With r²SCAN + T-matrix and Boltzmann transport, we obtain for a zinc atom occupying a silicon lattice site in 3C-SiC (space group F-43m) (neutral defect with 2 unpaired electrons) (remark: this method missed its lab check; leaves out scattering by the defect's spin or reorientation; may not be converged in the phonon mesh; rough, as it's largely extrapolated to long waves; rough, as its spin state depends on the k-points) a lattice thermal conductivity (LTC) with 1 × 10^21 defects/cm^3 at T = 300 K of 74.3 W m⁻¹ K⁻¹. With r²SCAN + T-matrix and Boltzmann transport, we obtain for copper at an interstitial site in alpha-GaN (charge state +1, free-carrier scattering neglected, defect concentration 1 × 10²⁰ cm⁻³, directionally averaged) (remark: this method missed its lab check on dopants that give free carriers; the defect's scattering is probably a little low) a κL (300 K, massless defect, IFC perturbation only) of 131 W m⁻¹ K⁻¹. With PBEsol (partly with r²SCAN force constants) + T-matrix and Boltzmann transport, we obtain for P on O's site in bixbyite In2O3 (space group Ia-3) (charge +1, P relaxed off the site, no free-carrier scattering, 1e20 defects/cm³) (remark: the same calculation in r2SCAN missed its lab check on dopants that give free carriers; the defect's scattering is probably a little low) a phonon thermal conductivity at 300 K with defect-induced force-constant changes but no mass difference of 9.61 W m⁻¹ K⁻¹. With PBEsol (partly with r²SCAN force constants) + T-matrix and Boltzmann transport, we obtain for a carbon atom occupying an antimony lattice site in GaSb-I (q = -1, no scattering by free electrons or holes) (remark: the same calculation in r2SCAN missed its lab check on dopants that give free carriers; the defect's scattering is probably a little low; the host's gap nearly or wholly closes in this functional) a kL (300 K, defect conc. 1e17 cm⁻³) of 29.9 W m⁻¹ K⁻¹, a kL (300 K, defect conc. 1e18 cm⁻³) of 29.7 W m⁻¹ K⁻¹, a lattice thermal conductivity at 300 K for a defect concentration of 1 × 10¹⁹ cm⁻³ of 27.5 W m⁻¹ K⁻¹, a phononic thermal conductivity at 300 K with 1 × 10²⁰ defects per cubic centimeter of 18.2 W m⁻¹ K⁻¹ and a lattice thermal conductivity (LTC) with 1 × 10^21 defects/cm^3 at T = 300 K of 7.75 W m⁻¹ K⁻¹. With r²SCAN + T-matrix and Boltzmann transport, we obtain for interstitial Ni in zinc-blende AlAs (space group F-43m) (neutral, 1e20 defects/cm³) (remark: this method missed its lab check) a κL (300 K, massless defect, IFC perturbation only) of 50.7 W m⁻¹ K⁻¹. With PBEsol (partly with r²SCAN force constants) + T-matrix and Boltzmann transport, we obtain for a tin atom occupying a magnesium lattice site in rock salt MgO (with 1 × 10²⁰ cm⁻³ of charge-neutral defects) (remark: the same calculation in r2SCAN missed its lab check) a LTC at 300 K with the defect modelled solely by its mass difference ΔM of 43.9 W m⁻¹ K⁻¹ and a phonon thermal conductivity at 300 K with defect-induced force-constant changes but no mass difference of 40.6 W m⁻¹ K⁻¹. Calculations on O on As's site in zinc-blende GaAs (space group F-43m) (neutral, 1 unpaired electron, O relaxed off the site, 1e20 defects/cm³) with PBEsol (partly with r²SCAN force constants) + T-matrix and Boltzmann transport (remark: the same calculation in r2SCAN missed its lab check; leaves out scattering by the defect's spin or reorientation; rough, as it relaxed to another structure than r2SCAN's; that move may be an artifact of one k-point) yield a LTC at 300 K with the defect modelled solely by its mass difference ΔM of 31.6 W m⁻¹ K⁻¹ and a phonon thermal conductivity at 300 K with defect-induced force-constant changes but no mass difference of 21.6 W m⁻¹ K⁻¹. Calculations on interstitial Fe in wurtzite AlN (space group P63mc) (charge +2, no free-carrier scattering, averaged over directions) with r²SCAN + T-matrix and Boltzmann transport (remark: this method missed its lab check on dopants that give free carriers; the defect's scattering is probably a little low) yield a kL (300 K, defect conc. 1e17 cm⁻³) of 344 W m⁻¹ K⁻¹, a kL (300 K, defect conc. 1e18 cm⁻³) of 340 W m⁻¹ K⁻¹, a lattice thermal conductivity at 300 K for a defect concentration of 1 × 10¹⁹ cm⁻³ of 303 W m⁻¹ K⁻¹, a phononic thermal conductivity at 300 K with 1 × 10²⁰ defects per cubic centimeter of 171 W m⁻¹ K⁻¹ and a lattice thermal conductivity (LTC) with 1 × 10^21 defects/cm^3 at T = 300 K of 56.4 W m⁻¹ K⁻¹. With HSE06 (partly with r²SCAN force constants) + T-matrix and Boltzmann transport, we obtain for interstitial Li in C (space group Fd-3m) (charge -1, no free-carrier scattering, 1e20 defects/cm³) (remark: the same calculation in r2SCAN missed its lab check on dopants that give free carriers; from a small supercell, whose images affect the defect strongly) a κL (300 K, massless defect, IFC perturbation only) of 1040 W m⁻¹ K⁻¹. With HSE06 (partly with r²SCAN force constants) + T-matrix and Boltzmann transport, we obtain for Al on B's site in cubic BAs (space group F-43m) (neutral) (remark: the same calculation in r2SCAN missed its lab check) a kL (300 K, defect conc. 1e17 cm⁻³) of 1590 W m⁻¹ K⁻¹, a kL (300 K, defect conc. 1e18 cm⁻³) of 1350 W m⁻¹ K⁻¹, a lattice thermal conductivity at 300 K for a defect concentration of 1 × 10¹⁹ cm⁻³ of 658 W m⁻¹ K⁻¹, a phononic thermal conductivity at 300 K with 1 × 10²⁰ defects per cubic centimeter of 201 W m⁻¹ K⁻¹ and a lattice thermal conductivity (LTC) with 1 × 10^21 defects/cm^3 at T = 300 K of 73.6 W m⁻¹ K⁻¹. With PBEsol (partly with r²SCAN force constants) + T-matrix and Boltzmann transport, we obtain for a tantalum atom occupying an aluminum lattice site in B3 AlP (neutral defect with 2 unpaired electrons) (remark: the same calculation in r2SCAN missed its lab check; leaves out scattering by the defect's spin or reorientation) a kL (300 K, defect conc. 1e17 cm⁻³) of 81.8 W m⁻¹ K⁻¹, a kL (300 K, defect conc. 1e18 cm⁻³) of 76.3 W m⁻¹ K⁻¹, a lattice thermal conductivity at 300 K for a defect concentration of 1 × 10¹⁹ cm⁻³ of 59.9 W m⁻¹ K⁻¹, a phononic thermal conductivity at 300 K with 1 × 10²⁰ defects per cubic centimeter of 32.1 W m⁻¹ K⁻¹ and a lattice thermal conductivity (LTC) with 1 × 10^21 defects/cm^3 at T = 300 K of 10.0 W m⁻¹ K⁻¹. Calculations on a phosphorus atom occupying an oxygen lattice site in β-Ga2O3 (3-fold O site (bonded to 2 tetrahedral Ga), q = -1, off-site P, without phonon–carrier scattering, orientational average) with PBEsol (partly with r²SCAN force constants) + T-matrix and Boltzmann transport (remark: the same calculation in r2SCAN missed its lab check on dopants that give free carriers; the defect's scattering is probably a little low) yield a kL (300 K, defect conc. 1e17 cm⁻³) of 17.0 W m⁻¹ K⁻¹, a kL (300 K, defect conc. 1e18 cm⁻³) of 16.9 W m⁻¹ K⁻¹, a lattice thermal conductivity at 300 K for a defect concentration of 1 × 10¹⁹ cm⁻³ of 16.4 W m⁻¹ K⁻¹, a phononic thermal conductivity at 300 K with 1 × 10²⁰ defects per cubic centimeter of 13.2 W m⁻¹ K⁻¹ and a lattice thermal conductivity (LTC) with 1 × 10^21 defects/cm^3 at T = 300 K of 6.95 W m⁻¹ K⁻¹. With PBEsol (partly with r²SCAN force constants) + T-matrix and Boltzmann transport, we obtain for an antimony atom occupying an indium lattice site in zinc blende InAs (space group F-43m) (q = +2, no scattering by free electrons or holes) (remark: the same calculation in r2SCAN missed its lab check on dopants that give free carriers; the defect's scattering is probably a little low; the host's gap nearly or wholly closes in this functional) a kL (300 K, defect conc. 1e17 cm⁻³) of 20.8 W m⁻¹ K⁻¹, a kL (300 K, defect conc. 1e18 cm⁻³) of 20.7 W m⁻¹ K⁻¹, a lattice thermal conductivity at 300 K for a defect concentration of 1 × 10¹⁹ cm⁻³ of 20.0 W m⁻¹ K⁻¹, a phononic thermal conductivity at 300 K with 1 × 10²⁰ defects per cubic centimeter of 16.4 W m⁻¹ K⁻¹ and a lattice thermal conductivity (LTC) with 1 × 10^21 defects/cm^3 at T = 300 K of 10.2 W m⁻¹ K⁻¹. With r²SCAN + T-matrix and Boltzmann transport, we obtain for V_Zn in zinc indium gallium oxide (ZnInGaO4) (space group R3m) (orientationally averaged, ordered configuration, -2 charge state, without scattering by free carriers) (remark: this method missed its lab check on dopants that give free carriers; the defect's scattering is probably a little low; the real, disordered material conducts heat much less well; a lower structure may have been missed; this charge state may not be the stable one) a kL (300 K, defect conc. 1e17 cm⁻³) of 24.8 W m⁻¹ K⁻¹, a kL (300 K, defect conc. 1e18 cm⁻³) of 24.6 W m⁻¹ K⁻¹, a lattice thermal conductivity at 300 K for a defect concentration of 1 × 10¹⁹ cm⁻³ of 23.7 W m⁻¹ K⁻¹, a phononic thermal conductivity at 300 K with 1 × 10²⁰ defects per cubic centimeter of 18.5 W m⁻¹ K⁻¹ and a lattice thermal conductivity (LTC) with 1 × 10^21 defects/cm^3 at T = 300 K of 9.51 W m⁻¹ K⁻¹. With r²SCAN + T-matrix and Boltzmann transport, we obtain for La on B's site in BN (space group F-43m) (neutral) (remark: this method missed its lab check) a kL (300 K, defect conc. 1e17 cm⁻³) of 807 W m⁻¹ K⁻¹, a kL (300 K, defect conc. 1e18 cm⁻³) of 768 W m⁻¹ K⁻¹, a lattice thermal conductivity at 300 K for a defect concentration of 1 × 10¹⁹ cm⁻³ of 600 W m⁻¹ K⁻¹, a phononic thermal conductivity at 300 K with 1 × 10²⁰ defects per cubic centimeter of 245 W m⁻¹ K⁻¹ and a lattice thermal conductivity (LTC) with 1 × 10^21 defects/cm^3 at T = 300 K of 56.6 W m⁻¹ K⁻¹. Calculations on a tantalum atom occupying a hafnium lattice site in baddeleyite-type HfO2 (charge state +1, free-carrier scattering neglected, defect concentration 1 × 10²⁰ cm⁻³, directionally averaged) with PBEsol (partly with r²SCAN force constants) + T-matrix and Boltzmann transport (remark: the same calculation in r2SCAN missed its lab check on dopants that give free carriers; the defect's scattering is probably a little low; the change in the bonds probably reaches beyond the atoms calculated; the host's anharmonic force constants fit less well than usual) yield a phonon thermal conductivity at 300 K with defect-induced force-constant changes but no mass difference of 12.9 W m⁻¹ K⁻¹. With HSE06 (partly with r²SCAN force constants) + T-matrix and Boltzmann transport, we obtain for a tantalum atom occupying an aluminum lattice site in sapphire (Al2O3) (charge state +2, free-carrier scattering neglected, defect concentration 1 × 10²⁰ cm⁻³) (remark: the same calculation in r2SCAN missed its lab check on dopants that give free carriers; the defect's scattering is probably a little low; may not be converged in the phonon mesh) a 300 K lattice thermal conductivity k⊥c of 24.0 W m⁻¹ K⁻¹ and a lattice thermal conductivity along the c axis at 300 K of 24.9 W m⁻¹ K⁻¹. Calculations on Sb on Ge's site in diamond-cubic Ge (space group Fd-3m) (charge +1, no free-carrier scattering, 1e20 defects/cm³) with HSE06 (partly with r²SCAN force constants) + T-matrix and Boltzmann transport (remark: the same calculation in r2SCAN missed its lab check on dopants that give free carriers) yield a lattice contribution to thermal conductivity at 300 K including boundary scattering with Lb = 20 nm of 7.84 W m⁻¹ K⁻¹, a lattice contribution to thermal conductivity at 300 K including boundary scattering with Lb = 100 nm of 16.8 W m⁻¹ K⁻¹ and a lattice contribution to thermal conductivity at 300 K including boundary scattering with Lb = 1000 nm of 30.8 W m⁻¹ K⁻¹. With r²SCAN + T-matrix and Boltzmann transport, we obtain for a vanadium atom occupying a germanium lattice site in zinc blende Ge0.5Si0.5 (ordered model, q = -1, spin moment 2 μB, without phonon-carrier scattering, n_def = 1×10²⁰ cm⁻³) (remark: this method missed its lab check on dopants that give free carriers; leaves out scattering by the defect's spin or reorientation; the real, disordered material conducts heat much less well) a LTC at 300 K with the defect modelled solely by its mass difference ΔM of 113 W m⁻¹ K⁻¹ and a phonon thermal conductivity at 300 K with defect-induced force-constant changes but no mass difference of 53.8 W m⁻¹ K⁻¹. Calculations on B on Zr's site in monoclinic ZrO2 (space group P21/c) (charge -1, B relaxed off the site, like an interstitial beside a vacancy, no free-carrier scattering, 1e20 defects/cm³, averaged over directions) with HSE06 (partly with r²SCAN force constants) + T-matrix and Boltzmann transport (remark: the same calculation in r2SCAN missed its lab check on dopants that give free carriers; the host's anharmonic force constants fit less well than usual) yield a LTC at 300 K with the defect modelled solely by its mass difference ΔM of 10.7 W m⁻¹ K⁻¹. With r²SCAN + T-matrix and Boltzmann transport, we obtain for a molybdenum atom occupying a boron lattice site in cubic BP (charge state -1, free-carrier scattering neglected, defect concentration 1 × 10²⁰ cm⁻³) (remark: this method missed its lab check on dopants that give free carriers) a LTC at 300 K with the defect modelled solely by its mass difference ΔM of 149 W m⁻¹ K⁻¹ and a phonon thermal conductivity at 300 K with defect-induced force-constant changes but no mass difference of 231 W m⁻¹ K⁻¹. Calculations on molybdenum at a substitutional site in diamond cubic Si (neutral defect with 2 unpaired electrons, concentration 1 × 10²⁰ cm⁻³) with PBEsol (partly with r²SCAN force constants) + T-matrix and Boltzmann transport (remark: the same calculation in r2SCAN missed its lab check; leaves out scattering by the defect's spin or reorientation; from a small supercell, whose images affect the defect strongly) yield a LTC at 300 K with the defect modelled solely by its mass difference ΔM of 73.7 W m⁻¹ K⁻¹ and a phonon thermal conductivity at 300 K with defect-induced force-constant changes but no mass difference of 77.1 W m⁻¹ K⁻¹. With r²SCAN + T-matrix and Boltzmann transport, we obtain for a gallium atom occupying a beryllium lattice site in wurtzite BeO (space group P63mc) (charge state +1, free-carrier scattering neglected, directionally averaged) (remark: this method missed its lab check on dopants that give free carriers; the defect's scattering is probably a little low) a kL (300 K, defect conc. 1e17 cm⁻³) of 353 W m⁻¹ K⁻¹, a kL (300 K, defect conc. 1e18 cm⁻³) of 348 W m⁻¹ K⁻¹, a lattice thermal conductivity at 300 K for a defect concentration of 1 × 10¹⁹ cm⁻³ of 309 W m⁻¹ K⁻¹, a phononic thermal conductivity at 300 K with 1 × 10²⁰ defects per cubic centimeter of 172 W m⁻¹ K⁻¹ and a lattice thermal conductivity (LTC) with 1 × 10^21 defects/cm^3 at T = 300 K of 47.2 W m⁻¹ K⁻¹. Calculations on a carbon atom occupying a phosphorus lattice site in zinc blende InP (q = -1, no scattering by free electrons or holes) with HSE06 (partly with r²SCAN force constants) + T-matrix and Boltzmann transport (remark: the same calculation in r2SCAN missed its lab check on dopants that give free carriers; the defect's scattering is probably a little low) yield a kL (300 K, defect conc. 1e17 cm⁻³) of 71.7 W m⁻¹ K⁻¹, a kL (300 K, defect conc. 1e18 cm⁻³) of 71.1 W m⁻¹ K⁻¹, a lattice thermal conductivity at 300 K for a defect concentration of 1 × 10¹⁹ cm⁻³ of 66.5 W m⁻¹ K⁻¹, a phononic thermal conductivity at 300 K with 1 × 10²⁰ defects per cubic centimeter of 46.1 W m⁻¹ K⁻¹ and a lattice thermal conductivity (LTC) with 1 × 10^21 defects/cm^3 at T = 300 K of 21.9 W m⁻¹ K⁻¹.